First-principles data

formula & space group & functional & remark & calculated onset above band gap [eV] & onset of direct absorption at 10 per μm [eV] & direct absorption at 589 nm [per μm] & efficiency of an ideal solar cell 0.5 μm thick by direct absorption [%] \\
\hline
Pb$_2$(Se$_2$)(SeH)$_2$ & P1 & r2SCAN shifted to the HSE06 gap+SOC & - & 0.20 & 1.92 & 20 & 27.3 \\
CrVWO6 & P-31c & r2SCAN+U shifted to the HSE06 gap & - & 0.24 & 3.36 & 0.00 & 13.7 \\
Na$_2$CuFeO$_4$ & P2/m & r2SCAN+U shifted to the HSE06 gap & - & 0.75 & 2.74 & 0.35 & 11.5 \\
BaCuTaS4 & P21/m & r2SCAN+rVV10 shifted to the HSE06 gap & - & 0.55 & 3.18 & 0.00 & 7.5 \\
Au$_2$B$_2$Se$_3$S & C2 & r2SCAN shifted to the HSE06 gap & - & 0.50 & 2.86 & 0.64 & 17.0 \\
La2AsN & P2/c & r2SCAN+rVV10 shifted to the HSE06 gap & - & 0.05 & 1.63 & 21 & 22.9 \\
K$_2$SmTmTe$_4$ & P2/m & r2SCAN+rVV10 shifted to the HSE06 gap & 4f levels left out & 0.86 & 2.89 & 0.12 & 9.0 \\
K3Ac2PuO6 & C2/m & r2SCAN shifted to the HSE06 gap & - & 0.33 & 5.79 & 0.00 & 9.1 \\
K$_2$TlUSe$_4$ & P2/m & r2SCAN+rVV10 shifted to the HSE06 gap & - & 0.11 & 2.14 & 7.4 & 29.6 \\
CeUH2Br4 & P-6m2 & r2SCAN+rVV10 shifted to the HSE06 gap & - & 0.17 & 3.71 & 0.00 & 4.1 \\
Ag4SCl2 & P21/m & r2SCAN+rVV10 shifted to the HSE06 gap & - & 0.46 & 2.81 & 1.4 & 14.8 \\
Sr$_6$Si$_2$NH & P2$_1$/c & r2SCAN+rVV10 shifted to the HSE06 gap & - & 0.05 & 1.62 & 31 & 31.8 \\
HgBeS$_2$ & I$\bar{4}$2d & r2SCAN shifted to the HSE06 gap & - & 0.13 & 3.50 & 0.00 & 10.4 \\
Ba$_2$Cu$_2$HfS$_5$ & C2/m & r2SCAN shifted to the HSE06 gap & - & 0.30 & 2.99 & 2.9 & 22.0 \\
BaDy2Te4 & Pnma & r2SCAN+rVV10 shifted to the HSE06 gap & 4f levels left out & 0.76 & 2.69 & 1.0 & 14.3 \\
Na$_2$ZrSe$_3$ & C2/m & r2SCAN shifted to the HSE06 gap & - & 0.42 & 2.65 & 0.00 & 9.6 \\